Computed values

PBEsol on HSE06 geometries run on 3C-SiC [F-43m], Ag on Si's site, 3C polytype, charge 0, spin 3/2, about Td symmetry, nucleus: Si with 4 C at 1.89 Å, 5.34 Å from the atom with the most spin, mean of 12 alike (remark: the isotropic part lacks core polarization) finished: ²⁹Si Fermi contact term = 0.44 MHz, axial component b of the ²⁹Si hyperfine tensor (A∥ = a + 2b) = -0.04 MHz
DD-PBE0 on HSE06 geometries run on diamond cubic Si [Fd-3m], Au on Si's site next to Se on Si's site, charge +1, spin 1, about C3v symmetry, nucleus: Si with 4 Si at 2.35 to 2.36 Å, 5.92 Å from the atom with the most spin, mean of 6 alike (remark: the ground state is unsure; the isotropic part lacks core polarization) finished: ²⁹Si Fermi contact term = -10.4 MHz, axial component b of the ²⁹Si hyperfine tensor (A∥ = a + 2b) = -2.32 MHz
PBEsol on HSE06 geometries run on α-quartz SiO2 [P3221], Zr on Si's site next to Zr on Si's site, charge +1, spin 1/2, about C1 symmetry, nucleus: Si with 4 O at 1.60 to 1.62 Å, 3.26 Å from the atom with the most spin (remark: the isotropic part lacks core polarization) finished: ²⁹Si Fermi contact term = 1.87 MHz, axial component b of the ²⁹Si hyperfine tensor (A∥ = a + 2b) = -0.39 MHz